Calculated properties

PET-OMAD-S (machine-learned potential) gives trigonal CdZnSe2 (No. 156) an elastic constant C44 of 17.46 GPa, a Poisson's ratio (Hill average) of 0.341, a longitudinal speed of sound in a polycrystal of 3.839 km/s, a transverse speed of sound in a polycrystal of 1.886 km/s and an elastic Debye temperature of 215.1 K.